Sn2Ge7Si (P1) was studied in PBEsol, where its longitudinal speed of sound in a polycrystal equals 4.734 km/s, its transverse speed of sound in a polycrystal equals 2.805 km/s and its elastic Debye temperature equals 317.9 K.
LiZrPdAl (F-43m) was studied in PET-MAD-S 1.6+D3(BJ) (machine-learned potential), where its longitudinal speed of sound in a polycrystal equals 5.689 km/s, its transverse speed of sound in a polycrystal equals 3.165 km/s and its elastic Debye temperature equals 419.6 K.
Within PBEsol, Ba6SrCa2Zn3 (Cmm2) (remark: doubtful: it relaxed to a cell whose proportions differ from the given one's by over 8%) is found to have a longitudinal speed of sound in a polycrystal of 2.670 km/s, a transverse speed of sound in a polycrystal of 1.616 km/s and an elastic Debye temperature of 155.1 K.
Ru3TiAl2 (P-3m1) was studied in LDA, where its longitudinal speed of sound in a polycrystal equals 6.777 km/s, its transverse speed of sound in a polycrystal equals 3.657 km/s and its elastic Debye temperature equals 514.0 K.
Within PBEsol, ZrTa5Al3C3 (Cm) is found to have a longitudinal speed of sound in a polycrystal of 5.748 km/s, a transverse speed of sound in a polycrystal of 3.343 km/s and an elastic Debye temperature of 452.8 K.
Within HSE06, Sc3CuO (Pm-3m) is found to have a longitudinal speed of sound in a polycrystal of 7.058 km/s, a transverse speed of sound in a polycrystal of 4.317 km/s and an elastic Debye temperature of 559.5 K.
NaAu3TiS4 (P-43m) was studied in PET-MAD-S 1.6 (machine-learned potential), where its longitudinal speed of sound in a polycrystal equals 3.534 km/s, its transverse speed of sound in a polycrystal equals 1.708 km/s and its elastic Debye temperature equals 201.1 K.
zincblende magnesium selenide was studied in LDA, where its longitudinal speed of sound in a polycrystal equals 4.617 km/s, its transverse speed of sound in a polycrystal equals 2.145 km/s and its elastic Debye temperature equals 244.6 K.
Within HSEsol, ScInZn2Rh2O8 (C2/m) is found to have a longitudinal speed of sound in a polycrystal of 6.504 km/s, a transverse speed of sound in a polycrystal of 3.171 km/s and an elastic Debye temperature of 473.5 K.
CoNi3Al2 (P2/m) was studied in PBEsol, where its longitudinal speed of sound in a polycrystal equals 6.346 km/s, its transverse speed of sound in a polycrystal equals 3.245 km/s and its elastic Debye temperature equals 483.4 K.
Within PBEsol, TiV2CN2 (Cm) is found to have a longitudinal speed of sound in a polycrystal of 9.819 km/s, a transverse speed of sound in a polycrystal of 5.739 km/s and an elastic Debye temperature of 912.2 K.
Within SevenNet-l3i5 (machine-learned potential), Mg3GaO (Pm-3m) is found to have a longitudinal speed of sound in a polycrystal of 6.023 km/s, a transverse speed of sound in a polycrystal of 3.067 km/s and an elastic Debye temperature of 413.4 K.
Within PBEsol, LiAgHgSiSe3Te (P1) is found to have a longitudinal speed of sound in a polycrystal of 3.200 km/s, a transverse speed of sound in a polycrystal of 1.586 km/s and an elastic Debye temperature of 180.1 K.
Within PBEsol, Ni6Ga4AlIn (I4/mmm) is found to have a longitudinal speed of sound in a polycrystal of 5.322 km/s, a transverse speed of sound in a polycrystal of 2.597 km/s and an elastic Debye temperature of 375.4 K.
ScAuPb (F-43m) was studied in PET-MAD-S 1.6 (machine-learned potential), where its longitudinal speed of sound in a polycrystal equals 3.478 km/s, its transverse speed of sound in a polycrystal equals 1.778 km/s and its elastic Debye temperature equals 206.2 K.
KRb3BeP2 (R3m) was studied in PBEsol, where its longitudinal speed of sound in a polycrystal equals 3.313 km/s, its transverse speed of sound in a polycrystal equals 1.783 km/s and its elastic Debye temperature equals 182.9 K.
Within PBEsol, HfMoSi (Fmmm) is found to have a longitudinal speed of sound in a polycrystal of 5.683 km/s, a transverse speed of sound in a polycrystal of 3.261 km/s and an elastic Debye temperature of 429.1 K.
Within HSE06, Ti6HfAl (P-6m2) is found to have a longitudinal speed of sound in a polycrystal of 5.908 km/s, a transverse speed of sound in a polycrystal of 3.237 km/s and an elastic Debye temperature of 412.5 K.
BaCaMo4O8 (Amm2) was studied in PBEsol, where its longitudinal speed of sound in a polycrystal equals 6.823 km/s, its transverse speed of sound in a polycrystal equals 3.638 km/s and its elastic Debye temperature equals 534.1 K.
Within PBEsol, Cs4Si2As3P (Cm) is found to have a longitudinal speed of sound in a polycrystal of 2.640 km/s, a transverse speed of sound in a polycrystal of 1.394 km/s and an elastic Debye temperature of 143.2 K.
Within PBEsol, CsRb7Te4 (Pm) is found to have a longitudinal speed of sound in a polycrystal of 2.160 km/s, a transverse speed of sound in a polycrystal of 1.063 km/s and an elastic Debye temperature of 99.55 K.
LaAuMn2 (R3m) was studied in PBEsol (remark: not the ground state), where its longitudinal speed of sound in a polycrystal equals 2.304 km/s, its transverse speed of sound in a polycrystal equals 1.363 km/s and its elastic Debye temperature equals 162.3 K.
Within HSE06, TiTaMnPt (F-43m) (remark: doubtful: the cell is unstable against strain in DFT) is found to have a longitudinal speed of sound in a polycrystal of 4.852 km/s, a transverse speed of sound in a polycrystal of 2.181 km/s and an elastic Debye temperature of 296.9 K.
MgBeCd4Se2Te4 (C2) was studied in PBEsol, where its longitudinal speed of sound in a polycrystal equals 3.547 km/s, its transverse speed of sound in a polycrystal equals 1.746 km/s and its elastic Debye temperature equals 189.0 K.
Ca2AgAu5Ga4 (Immm) was studied in PBEsol, where its longitudinal speed of sound in a polycrystal equals 3.640 km/s, its transverse speed of sound in a polycrystal equals 1.782 km/s and its elastic Debye temperature equals 223.2 K.
MnFeNiGa (F-43m) was studied in MACE-MPA-0 (machine-learned potential), where its longitudinal speed of sound in a polycrystal equals 5.453 km/s, its transverse speed of sound in a polycrystal equals 2.863 km/s and its elastic Debye temperature equals 414.8 K.
HfZr3In2 (P-3m1) was studied in PBEsol, where its longitudinal speed of sound in a polycrystal equals 4.505 km/s, its transverse speed of sound in a polycrystal equals 2.410 km/s and its elastic Debye temperature equals 288.4 K.
Within PBEsol, CoRh2Ni (I-4m2) is found to have a longitudinal speed of sound in a polycrystal of 6.026 km/s, a transverse speed of sound in a polycrystal of 3.324 km/s and an elastic Debye temperature of 481.2 K.
Sr2ZrAlO6 (Fm-3m) was studied in MACE-MPA-0 (machine-learned potential), where its longitudinal speed of sound in a polycrystal equals 6.867 km/s, its transverse speed of sound in a polycrystal equals 3.702 km/s and its elastic Debye temperature equals 524.7 K.
PtPb2 (Fm-3m) was studied in PET-MAD-S 1.6 (machine-learned potential), where its longitudinal speed of sound in a polycrystal equals 2.791 km/s, its transverse speed of sound in a polycrystal equals 1.348 km/s and its elastic Debye temperature equals 152.6 K.
BaCuSn (Imm2) was studied in PBEsol, where its longitudinal speed of sound in a polycrystal equals 3.349 km/s, its transverse speed of sound in a polycrystal equals 1.919 km/s and its elastic Debye temperature equals 212.8 K.
HfZrNi4 (F-43m) was studied in MACE-MPA-0 (machine-learned potential), where its longitudinal speed of sound in a polycrystal equals 5.055 km/s, its transverse speed of sound in a polycrystal equals 2.647 km/s and its elastic Debye temperature equals 366.4 K.